Computed values

RhNiAl2 in Cm / DFT (r2SCAN) / average distance from the Rh site to its 13 nearest neighbors: 2.685 angstrom